Calculated properties

We ran r2SCAN+rVV10 on monolayer PdS2 on TiC(100) and found that its work of separation without relaxation is 0.597 J m-2, its equilibrium interlayer distance d_eq is 2.731 Å, its contact work function is 4.652 eV and its VL shift on addition of the two-dimensional layer is -0.016 eV. When bilayer PtSe2 is calculated with r2SCAN+rVV10 (remark: this method failed a lab check: work of separation), the work of separation W_sep is 0.337 J m-2. When the RbF(100) [Fm3̄m]/LaAlO₃(110) [Pm3̄m] heterointerface is calculated with r2SCAN+rVV10 with HSE06 band edges, the valence band lineup (RbF measured from LaAlO₃) is -2.32 eV and the conduction band lineup (RbF measured from LaAlO₃) is 0.56 eV. We ran r2SCAN+rVV10 on MnSe(100) [Fm3̄m] with a ZrC(100) [Fm3̄m] overlayer and found that its minimum atom–atom distance between film and substrate is 2.11 Å and its interface dipole is -0.38 eV. We ran r2SCAN+rVV10 on La₂O₃(0001) [P3̄m1] with an AgAlSe₂(110) [I4̄2d] overlayer and found that its W_sep is 0.99 J m-2, its minimum atom–atom distance between film and substrate is 1.75 Å and its interface dipole is 1.14 eV. When Pt(111) in contact with ZrSiO₄(101) is calculated with r2SCAN+rVV10 with HSE06 band edges, the n-SBH is 4.11 eV. When P in place of Ge or Si at the interface of NiSi0.5Ge0.5(10-1) on Si0.5Ge0.5(111) (0.94×10¹⁴ per cm²) is calculated with DFT (r2SCAN) (remark: an idealized interface; this method failed its lab check), the E_seg (relative to bulk Si₀.₅Ge₀.₅) is -1.39 eV, the E_seg (relative to bulk NiSi₀.₅Ge₀.₅) is -0.69 eV and the change in electron barrier height upon doping is 0.01 eV. We ran r2SCAN+rVV10 on CuPd(110) in contact with La₂SiO₅(1̄01) and found that its interlayer distance at the interface is 1.91 Å. When Pna21 BeSiN2(100) on P42/mnm TiO2(100) is calculated with r2SCAN+rVV10, the W_sep is 2.43 J m-2, the minimum atom–atom distance between film and substrate is 1.65 Å and the interface dipole is -0.48 eV. When the SrO(100) [Fm3̄m]/BaGeF₆(101̄0) [R3̄m] heterointerface is calculated with r2SCAN+rVV10 with HSE06 band edges, the valence band lineup (SrO measured from BaGeF₆) is 4.90 eV and the conduction band lineup (SrO measured from BaGeF₆) is 1.12 eV. When the Sc₂Se₃(001) [Fddd]/BP(110) [F4̄3m] heterointerface is calculated with r2SCAN+rVV10 with HSE06 band edges, the valence band lineup (Sc₂Se₃ measured from BP) is -0.13 eV and the conduction band lineup (Sc₂Se₃ measured from BP) is -0.83 eV. When RhSi on Si(001), with segregated Ge is calculated with r2SCAN with HSE06 band edges (remark: this method failed its lab check), the n-SBH is 0.66 eV and the p-SBH is 0.46 eV. We ran r2SCAN+rVV10 with HSE06 band edges on the TiN(110)–PdS₂ monolayer interface (remark: the sheet didn't stay whole; this method failed a lab check: a barrier's change between two contacts, against spectra) and found that its n-SBH is 0.832 eV and its p-SBH is 1.405 eV. When MgAs₄(101) [P4₁2₁2] with a K₂HgO₂(001) [I4/mmm] overlayer is calculated with r2SCAN+rVV10, the W_sep is 0.49 J m-2, the minimum atom–atom distance between film and substrate is 1.91 Å and the interface dipole is -1.67 eV. When Ti(0001) [P6₃/mmc] with a HfO₂(110) [Fm3̄m] (distorted by relaxation) overlayer is calculated with r2SCAN+rVV10 (remark: an idealized interface; this method failed its lab check), the inverse interface capacitance (electronic response only) is -2.1 m²/F and the extra SiO₂-equivalent thickness with electronic screening only is -0.7 Å. We ran r2SCAN+rVV10 on Tl(0001) on TiO2(110) (brookite structure) and found that its interlayer distance at the interface is 2.20 Å.